crystal; symmetry; method; remark; E_f [eV atom⁻¹]; measured
LaPdGa2Si; I4mm; MACE-MPA-0 (machine-learned potential); -; -0.76; -
SnCd3SeTe3; R3m; PET-OMAD-S (machine-learned potential); -; -0.31; -
magnesium niobium oxide (MgNb2O5); Cmcm; PBEsol; -; -2.56; -
YHfCu4 intermetallic; P4/mmm; r2SCAN; -; -0.13; -
ordered Cd0.75Zn0.25Se0.5Te0.5; P3m1; PET-OMat-S (machine-learned potential); -; -0.53; -
Pb6CdSTe6; R3m; r2SCAN-L; doubtful: it includes the strain energy of another functional's geometry; -0.51; -
gadolinium oxide (Gd2O3); R-3c; PBEsol; -; -3.49; Gd2O3 (Ia-3): formation enthalpy = -1817.1 kJ/mol (298 K)
ordered Cs2NaP0.5As0.5; P-6m2; LDA; doubtful: it includes the strain energy of another functional's geometry; -0.35; -
In4B3Sb3As4; R3m; PET-OMat-S (machine-learned potential); -; 0.28; -
AuAlSeS; P2; HSE06; -; -0.69; -
W6GeSi; Pm-3; PBEsol; -; 0.00; -
SnSiS2Se2; C2; r2SCAN; -; -0.53; -
manganese vanadium phosphide (MnV3P2); I4mm; LDA; doubtful: it includes the strain energy of another functional's geometry; -0.64; -
ScAuAg2 intermetallic; P4mm; PBEsol; -; -0.38; -
LaAuZn2Al intermetallic; Imm2; LDA; doubtful: it includes the strain energy of another functional's geometry; -0.52; -
ordered Mg0.4Cd0.2Zn0.4Te; Imm2; r2SCAN; -; -0.74; -
AcLuSe3; Cmcm; r2SCAN+rVV10; -; -2.28; -
LaClBrI; R3m; r2SCAN+D3(BJ); -; -2.30; -
ordered AgAlSTe0.5Se0.5; P1; LAK; doubtful: it includes the strain energy of another functional's geometry; -0.76; -
strontium iridium rhodium selenide (SrIrRhSe6); P312; MACE-MPA-0 (machine-learned potential); -; -0.55; -
gamma-CuI; F-43m; SOGGA; -; -0.26; formation enthalpy = -67.8 kJ/mol, or -0.351 eV/atom (marshite, 298 K)
Ga2CS; I-42d; RPA@r2SCAN; -; -0.36; -
magnesium cadmium zinc selenide (MgCdZnSe3); R3m; r2SCAN; -; -1.01; -
lithium yttrium rhodium antimonide (LiYRhSb); F-43m; PET-MAD-S 1.6 (machine-learned potential); -; -0.88; -
TaRu5 intermetallic; P-62m; HSE06; -; -0.14; -
Cu2MgGeTe4; I-42m; PBEsol; -; -0.23; -
Rb2MoCl4Br2; I4/mmm; PET-OMat-S (machine-learned potential); -; -1.50; -
LiTiCu4 intermetallic; F-43m; RPA@r2SCAN; -; 0.03; -
TaMo2N3; R32; r2SCAN+rVV10; -; -0.82; -
beryllium cadmium zinc selenide (BeCdZn2Se4); R3m; r2SCAN; -; -0.79; -
ScZr4In intermetallic; Cmmm; r2SCAN; -; -0.20; -
Zr2NbAu; P4/mmm; RPA@r2SCAN; -; -0.27; -